DFT results

Formula; Symmetry; Theory; Remark; Bulk modulus [GPa]
K₂AgBi; Cmcm; PET-OMat-S (machine-learned potential); -; 15
Na₃AsSe₄; P4̄2₁c; PET-MAD-S 1.6+D3(BJ) (machine-learned potential); -; 22
Sc₂TaNbO₈; Immm; SevenNet-0 (machine-learned potential); -; 179
Sc2AlN3; Immm; PET-OMat-S (machine-learned potential); -; 209
HfSiN₂O; Cm; MACE-MPA-0 (machine-learned potential); -; 96
CoCu; P-3m1; MACE-MPA-0 (machine-learned potential); -; 152
Al3In3WO12; R3; MACE-MPA-0 (machine-learned potential); -; 154
NaTaO₃; R3̄; PBE; -; 79
Zn4Se2TeS; I-42m; SevenNet-l3i5 (machine-learned potential); -; 58
YScAl₄N₆; Cm; PET-MAD-S 1.6 (machine-learned potential); -; 164
Fe2CoNi3O8; R-3m; PET-OMat-S (machine-learned potential); -; 166
GeSi11; P-4m2; PBE; -; 87
zinc-blende SiGe; -; GFN1-xTB (tight binding); -; 76
Na₅Cl₃Br₂; C2/m; MACE-MPA-0+D3(BJ) (machine-learned potential); -; 23
Ru₄Cu₃Al₃; C2/m; PET-OMat-S (machine-learned potential); -; 180
WTiMoS6; P3m1; GFN1-xTB (tight binding); doubtful: it relaxed to a cell whose proportions differ from the given one's by over 8%; 57